{"compound": "trigonal GeBi4Te7", "space_group": "P-3m1, trigonal", "method": "r2SCAN+rVV10", "lattice constant a [Å]": 4.367, "lattice constant c [Å]": 24.27, "observed": "a = 4.352 Å (hexagonal)"}